Simulation summary

## hexagonal cobalt ditelluride in P6$_{3}$/mmc
rev-vdW-DF2 results
remark: doubtful
energy difference ΔE with respect to the Pnnm phase: 127.0 meV per atom

## FeSe2 in P63/mmc
revTPSS results
remark: doubtful: it includes the strain energy of another functional's geometry
energy difference ΔE with respect to the Pnnm phase: 163.5 meV per atom

## cubic manganese disulfide in Fd$\bar{3}$m
PBEsol results
remark: doubtful
energy difference ΔE with respect to the Pnnm phase: 112.4 meV per atom

## hexagonal indium monosulfide in P6$_{3}$mc
SCAN results
energy difference ΔE with respect to the Pnnm phase: 308.2 meV per atom

## tetragonal AgAs$_{2}$ in I4/mcm
PBEsol results
remark: doubtful: it includes the strain energy of another functional's geometry
energy difference ΔE with respect to the Pnnm phase: 69.20 meV per atom

## fluorite-type strontium chloride, relaxed from the Pbcn phase
PBEsol results
energy difference ΔE with respect to the Pnnm phase: -56.70 meV per atom